First-principles data

rVV10 run on In₄BP₄Sb in R3m, at 3 GPa (remark: doubtful) finished: density of states within about 0.2 eV of the Fermi level = 0.128 states/eV per atom
LDA run on copper cadmium lead sulfide (Cu₂CdPbS₄) in I4̄2m (remark: without LO-TO splitting) finished: top optical phonon = 312 cm⁻¹
PBEsol run on Y₂Mn₂FeCoGe₄ in C222 finished: bulk modulus = 133 GPa
LDA run on In3P2As in P-3m1, +0.5% uniaxial strain along [0001] finished: density of states within about 0.2 eV of the Fermi level = 0.498 states/eV per atom
LDA run on Ti-V-Pd compound Ti₄VPd₃ in P4/mmm (remark: doubtful: it includes the strain energy of another functional's geometry) finished: energy of formation = -0.41 eV per atom
PBEsol run on SrSiF₆ in R3̄, on the lattice of CaSiF6 finished: lowest optical phonon at the zone centre (negative if imaginary) = 86.23 cm⁻¹, mean electronic relative permittivity = 1.964, long-wavelength refractive index (mean over directions) = 1.401, birefringence (extraordinary less ordinary index) = -0.004
SevenNet-l3i5 (machine-learned potential) run on titanium rhodium platinum silicide (Ti₂RhPtSi₂) in P6̄m2 (remark: doubtful: it relaxed to a cell whose proportions differ from the given one's by over 8%) finished: energy of formation = -0.88 eV per atom
PBEsol run on Pt-Cu compound PtCu₄ in I4/m finished: volume = 12.2 Å³ per atom
HSE06 run on scandium rhodium copper boride (ScRh₂CuB) in P4/mmm (remark: without LO-TO splitting) finished: top optical phonon = 610 cm⁻¹
PET-OMAD-S (machine-learned potential) run on In₂GaAs₂Sb in Cm finished: energy of formation = -0.16 eV per atom
MACE-MPA-0+D3(BJ) (machine-learned potential) run on beryllium zinc selenide (Be₃Zn₂Se₅) in R3m finished: elastic constant C44 = 29.17 GPa, Poisson's ratio (Hill average) = 0.306, longitudinal speed of sound in a polycrystal = 5.066 km/s, transverse speed of sound in a polycrystal = 2.680 km/s, elastic Debye temperature = 332.7 K
r2SCAN run on MnRh2Al in Fm-3m finished: net moment = 1.09 μB per atom